Simulation summary

Formula & Case & Theory & Remark & Result \\
\hline
the reaction cyclo[C(CH3)(SiI2)CHCHCHCH]* → cyclo[C(CH3)(SiI)CHCHCHCH]* + I* on Si-terminated PtSi(011) (axes b < a < c) & - & harmonic transition-state theory on r2SCAN+rVV10//rev-vdW-DF2 & the same calculation in rev-vdW-DF2 missed its lab check on barriers; the saddle has no imaginary mode on a rigid slab & log10 of the forward rate constant in s⁻¹ (200 °C) 6.8; log10 of the forward rate constant in s⁻¹ (300 °C) 7.8; log10 of the forward rate constant in s⁻¹ (400 °C) 8.6; log10 of the backward rate constant in s⁻¹ (300 °C, per site at unit coverages) 5.4 \\
Cl atom transfer from adsorbed SiClOCH(CH$_3$)$_2$ to the Si-terminated C54-TiSi$_2$(111) surface, leaving SiOCH(CH$_3$)$_2$* & - & harmonic transition-state theory on RPBE//rev-vdW-DF2 & - & log10 of the forward rate constant in s⁻¹ (200 °C) 4.2; log10 of the forward rate constant in s⁻¹ (300 °C) 5.7; log10 of the forward rate constant in s⁻¹ (400 °C) 6.7; log10 of the backward rate constant in s⁻¹ (300 °C, per site at unit coverages) 9.5 \\
elementary step Mo(C$_2$H$_4$)Cl$_3$* + * → MoCl$_3$* + C$_2$H$_4$* on Mo(110) & - & harmonic transition-state theory on optB88-vdW//rev-vdW-DF2 & the same calculation in rev-vdW-DF2 missed its lab check on barriers; further bonds break past the saddle & log10 of the forward rate constant in s⁻¹ (200 °C) 7.1; log10 of the forward rate constant in s⁻¹ (300 °C) 8.2; log10 of the forward rate constant in s⁻¹ (400 °C) 8.9; log10 of the backward rate constant in s⁻¹ (300 °C, per site at unit coverages) 12.2 \\
Ir(hfac)(CO)* → Ir(CO)* + hfac* on the Ir(111) surface & hfac: hexafluoroacetylacetonate & harmonic transition-state theory on optB88-vdW//rev-vdW-DF2 & the same calculation in rev-vdW-DF2 missed its lab check on barriers; DFT didn't follow the whole path & log10 of the forward rate constant in s⁻¹ (200 °C) 5.1; log10 of the forward rate constant in s⁻¹ (300 °C) 6.4; log10 of the forward rate constant in s⁻¹ (400 °C) 7.4; log10 of the backward rate constant in s⁻¹ (300 °C, per site at unit coverages) 9.1 \\
surface step CH$_3$C(CH$_2$)CHC(CH$_2$)CH$_2$* + O* → CH$_3$C(CH)CHC(CH$_2$)CH$_2$* + OH* on the (10$\bar{1}$5) face of ruthenium & - & harmonic transition-state theory on RPBE//rev-vdW-DF2 & - & log10 of the forward rate constant in s⁻¹ (200 °C, per site at unit coverages) -10.6; log10 of the forward rate constant in s⁻¹ (300 °C, per site at unit coverages) -6.5; log10 of the forward rate constant in s⁻¹ (400 °C, per site at unit coverages) -3.6; log10 of the backward rate constant in s⁻¹ (300 °C, per site at unit coverages) -1.6 \\
decomposition of surface-bound CCHCHCO to surface-bound CCHCHC and O on Rh(111) already carrying 6.0 O adatoms per nm² & in-plane cell area 1.01 nm² & harmonic transition-state theory on optB88-vdW//rev-vdW-DF2 & the same calculation in rev-vdW-DF2 missed its lab check on clean surfaces' barriers; the layer rearranges into a higher form than its reference, and a lower one may exist & log10 of the forward rate constant in s⁻¹ (200 °C) -10.7; log10 of the forward rate constant in s⁻¹ (300 °C) -6.7; log10 of the forward rate constant in s⁻¹ (400 °C) -3.8; log10 of the backward rate constant in s⁻¹ (300 °C, per site at unit coverages) -0.6 \\
the reaction C2H5* → CH3CH* + H* on Si-terminated IrSi(011) (axes b < a < c) & - & harmonic transition-state theory on RPBE//rev-vdW-DF2 & - & log10 of the forward rate constant in s⁻¹ (200 °C) 0.6; log10 of the forward rate constant in s⁻¹ (300 °C) 2.6; log10 of the forward rate constant in s⁻¹ (400 °C) 4.1; log10 of the backward rate constant in s⁻¹ (300 °C, per site at unit coverages) 9.0 \\
AlH(CH$_3$)(ads) → Al(CH$_3$)(ads) + H(ads) on Al-terminated θ-phase CuAl$_2$(001) & - & harmonic transition-state theory on rev-vdW-DF2 & this method missed its lab check on barriers; the surface itself rearranges & log10 of the forward rate constant in s⁻¹ (200 °C) 8.5; log10 of the forward rate constant in s⁻¹ (300 °C) 9.4; log10 of the forward rate constant in s⁻¹ (400 °C) 10.1; log10 of the backward rate constant in s⁻¹ (300 °C, per site at unit coverages) 11.3 \\
the reaction CH* + O* → OH* + C* on Ni(111) & - & harmonic transition-state theory on rev-vdW-DF2 & this method missed its lab check on barriers & log10 of the forward rate constant in s⁻¹ (200 °C, per site at unit coverages) -4.7; log10 of the forward rate constant in s⁻¹ (300 °C, per site at unit coverages) -1.6; log10 of the forward rate constant in s⁻¹ (400 °C, per site at unit coverages) 0.7; log10 of the backward rate constant in s⁻¹ (300 °C, per site at unit coverages) 4.0 \\
AlH$_2$I(ads) → AlH$_2$(ads) + I(ads) on IrAl(110) with mixed Al/Ir termination & - & harmonic transition-state theory on r2SCAN+rVV10//rev-vdW-DF2 & the same calculation in rev-vdW-DF2 missed its lab check on barriers; a bond is so stretched that an adsorbate may be little more than its pieces; the barrier may be far too high, as the path may not begin at the reactant's lowest pose; the saddle is mainly another motion than the bond's breaking & log10 of the forward rate constant in s⁻¹ (200 °C) 3.2; log10 of the forward rate constant in s⁻¹ (300 °C) 4.8; log10 of the forward rate constant in s⁻¹ (400 °C) 5.9; log10 of the backward rate constant in s⁻¹ (300 °C, per site at unit coverages) 5.0 \\
reaction AlH3(N(CH3)3)* → AlH3* + N(CH3)3* on Al/Ni-terminated NiAl(110) precovered with 22.4 Ni per nm² & in-plane cell area 0.94 nm² & harmonic transition-state theory on optB88-vdW//rev-vdW-DF2 & the same calculation in rev-vdW-DF2 missed its lab check on clean surfaces' barriers; a bond is so stretched that an adsorbate may be little more than its pieces; an adsorbed state may be short-lived; it may split as it lands; the barrier may be far too high, as the path may not begin at the reactant's lowest pose; only an estimate, as no saddle converged; may be too fast, as any rise to the separated fragments isn't counted & log10 of the forward rate constant in s⁻¹ (200 °C) 3.0; log10 of the forward rate constant in s⁻¹ (300 °C) 4.8; log10 of the forward rate constant in s⁻¹ (400 °C) 6.0 \\
*CHCHCHCHCHC → *CHCHCH + *CHCHC on the Si-terminated (112) facet of tetragonal-phase MoSi$_2$ & - & harmonic transition-state theory on RPBE//rev-vdW-DF2 & - & log10 of the forward rate constant in s⁻¹ (200 °C) -2.7; log10 of the forward rate constant in s⁻¹ (300 °C) 0.0; log10 of the forward rate constant in s⁻¹ (400 °C) 1.9; log10 of the backward rate constant in s⁻¹ (300 °C, per site at unit coverages) -0.6 \\
the reaction Ti(N(CH3)2)2Cl2* + AlCl2* → Ti(N(CH3)2)2Cl* + AlCl3* on Al-terminated γ-TiAl(110) & - & harmonic transition-state theory on optB88-vdW//rev-vdW-DF2 & the same calculation in rev-vdW-DF2 missed its lab check on barriers & log10 of the forward rate constant in s⁻¹ (200 °C, per site at unit coverages) 7.7; log10 of the forward rate constant in s⁻¹ (300 °C, per site at unit coverages) 8.6; log10 of the forward rate constant in s⁻¹ (400 °C, per site at unit coverages) 9.2; log10 of the backward rate constant in s⁻¹ (300 °C, per site at unit coverages) 7.8 \\